DFT results

| compound | symmetry | system | theory | remark | result |
|---|---|---|---|---|---|
| Cl | Cmce, #64 | uniaxial strain ε = +1.5% along [100] | DSH | doubtful: the cell may not be fully relaxed | calculated minimum vertical band gap 6.581 eV |
| Sn2ZrS4Se2 | Cm, #8 | +2.4% [010] uniaxial strain, lateral dimensions fixed | HSE06+D3 | - | calculated minimum vertical band gap 1.752 eV; orientationally averaged effective hole mass (harmonic average) 0.465 m_0; E(ε) − E(0) 5.436 meV per atom; longitudinal stress in uniaxial tension (+) or compression (−) 2.797 GPa |